DFT (r2SCAN) run on Sc11Si10 (space group I4/mmm, No. 139) finished: mean atomic volume = 18 Å³ per atom
DFT (r2SCAN) run on antimony(III) fluoride (space group P212121, No. 19) finished: hole effective mass along the b axis = 1.3 m_0, hole eff. mass (c direction) = 6.9 m_0, m_h* (∥ a) = 7.0 m_0
hybrid DFT (HSE06) run on BaWS4 (space group I41/a, No. 88) finished: calculated min. direct gap = 2.34 eV, calculated E_gap with SO coupling = 2.27 eV, calculated min. direct gap (incl. SOC) = 2.34 eV
DFT (r2SCAN) run on CeCu2Al5 (space group Immm, No. 71) finished: 3p orbital population per Al atom (occupied states) = 2.3, DOS-weighted average of E − E_F over occupied Al 3p states = -3.78 eV
DFT (r2SCAN) run on Ti4WC4N (space group R-3m, No. 166) finished: mean atomic volume = 10 Å³ per atom
r2SCAN+rVV10 shifted to the HSE06 gap run on K2MnPo2 (space group Ibam, No. 72) finished: long-wavelength refractive index = 2.31, optical permittivity ε_opt = 5.36, RI at 589 nm = 2.58, Δn (long-wavelength limit) = 0.113, optical anisotropy Δn (589 nm) = 0.163, direct absorption onset at α = 1 μm⁻¹ = 2.48 eV
r2SCAN+U run on SrCaNi(PO4)2 (space group P-1, No. 2) finished: shear modulus G = 42.3 GPa, modulus of elasticity = 109 GPa, Poisson ratio = 0.29, theoretical density = 3.86 g/cm^3, inverse volume compressibility = 84.6 GPa, Ranganathan–Ostoja-Starzewski anisotropy index = 0.35
DFT (r2SCAN) run on Mg4HfAg5 (space group P4/mmm, No. 123) finished: shear modulus G = 31.3 GPa, modulus of elasticity = 82.9 GPa, Poisson ratio = 0.32, theoretical density = 7.40 g/cm^3, inverse volume compressibility = 78.6 GPa, Ranganathan–Ostoja-Starzewski anisotropy index = 3.2
DFT (r2SCAN) run on Ba2BiV3O11 (space group P21/c, No. 14) finished: VB1–VB2 splitting = 0.00 eV
r2SCAN+rVV10 run on C12H16N2O6S2 (space group P21/c) finished: m*_DOS (electrons) = 3.4 m_0, effective conduction band density of states (300 K) = 1.6e+20 per cm³, energy offset of the second conduction band from the first = 0.16 eV, hole mass = 7.9 m_0, density-of-states mass m_d* for holes = 5.9 m_0, effective density of states in the valence band at room temperature = 3.6e+20 per cm³
GW (G₀W₀@r2SCAN) run on Rb2NiO2 (space group I4/mmm, No. 139) finished: calculated min. direct gap = 4.20 eV, calculated E_gap with SO coupling = 4.10 eV, QP weight at the VBM = 0.72, quasiparticle weight at the conduction band minimum = 0.69
r2SCAN+rVV10 run on C8H18N2NiP2S2 (space group P21/c, No. 14) finished: S quadrupolar coupling constant C_Q (absolute value) = 35.5 MHz, maximum sulfur nuclear quadrupole resonance (NQR) frequency = 17.7 MHz
r2SCAN+U run on U2PuO6 (space group Immm, No. 71) finished: effective density of states in the valence band at room temperature = 4e+20 per cm³, E(VB) − E(VB−1) in the spin channel of the valence-band maximum = 0.02 eV, energy distance to the opposite-spin VBM = 2.56 eV
DFT (r2SCAN) run on In3Ga2Sn3 (space group P-1, No. 2) finished: bare Drude plasma energy = 6.71 eV, minimum unscreened plasma energy over polarizations = 5.78 eV, lowest bulk plasmon energy = 12.45 eV, localized surface plasmon resonance quality factor −ε_1/ε_2 at 633 nm = 1.2, solar energy absorption of an opaque layer = 18 %, daylight transmission at 10 nm thickness = 11 %
r2SCAN+rVV10 run on C14H16N2O8Zn (space group P-1, No. 2) finished: EFG tensor eigenvalue V_zz for N = 4.40 ×10²¹ V/m², η of the EFG at N = 0.20, N quadrupolar coupling constant C_Q (absolute value) = 2.17 MHz, maximum nitrogen nuclear quadrupole resonance (NQR) frequency = 1.74 MHz, EFG tensor eigenvalue V_zz for Zn = 4.41 ×10²¹ V/m², η of the EFG at Zn = 0.49
r2SCAN+rVV10 run on TlGaOS (space group Pca21, No. 29) finished: EFG tensor eigenvalue V_zz for Tl = -9.08 ×10²¹ V/m², η of the EFG at Tl = 0.99, EFG tensor eigenvalue V_zz for Ga = -6.58 ×10²¹ V/m², η of the EFG at Ga = 0.49, Ga quadrupolar coupling constant C_Q (absolute value) = 27.2 MHz, maximum gallium nuclear quadrupole resonance (NQR) frequency = 14.1 MHz
DFT (r2SCAN) run on CoIrTe6 (space group R-3, No. 148) finished: average Bader volume per Co atom = 12.5 Å^3, average Bader volume per Ir atom = 20.3 Å^3, average Bader volume per Te atom = 26.9 Å^3
r2SCAN+rVV10 run on Ba6SbS4 (space group Cmcm) finished: total magnetic moment per atom = 0.1 μB per atom
DFT (r2SCAN) run on SrMgAu2Ge2 (space group P-3m1, No. 164) finished: density of states at the Fermi energy including spin-orbit interaction = 0.34 per eV per atom
DFT (r2SCAN) run on LaTaO4 (space group Cmc21) finished: m_h* (∥ a) = 1.4 m_0, hole eff. mass (c direction) = 9.4 m_0, hole effective mass along the b axis = 20 m_0
r2SCAN+U shifted to the HSE06 gap run on Mg14MnFeO16 (space group Pmmm) finished: direct absorption onset at α = 1 μm⁻¹ = 4.75 eV, calculated excess of the optical onset over the energy gap = 1.32 eV, direct absorption onset at α = 10 μm⁻¹ = 4.99 eV, direct contribution to the absorption coefficient at 589 nm = 0.00 per μm, ideal solar cell efficiency η (thickness L = 0.5 μm, direct absorption) = 0.0 %
DFT (r2SCAN) run on kurgantaite SrCaB5O9Cl·H2O finished: elastic stiffness constant C45 = -2.4 GPa, elastic stiffness constant C46 = 5.2 GPa, elastic stiffness constant C56 = -7.7 GPa
r2SCAN+rVV10 run on MoSeS (space group P-3m1) finished: EFG tensor eigenvalue V_zz for Mo = -7.20 ×10²¹ V/m², η of the EFG at Mo = 0.00, Mo quadrupolar coupling constant C_Q (absolute value) = 3.83 MHz, maximum molybdenum nuclear quadrupole resonance (NQR) frequency = 1.15 MHz, EFG tensor eigenvalue V_zz for Se = -10.6 ×10²¹ V/m², η of the EFG at Se = 0.00
DFT (r2SCAN) run on MgAg9Al2 (space group P4/mmm, No. 123) finished: 4d orbital population per Ag atom (occupied states) = 9.8, DOS-weighted average of E − E_F over occupied Ag 4d states = -5.22 eV, 3p orbital population per Al atom (occupied states) = 2.6, DOS-weighted average of E − E_F over occupied Al 3p states = -3.45 eV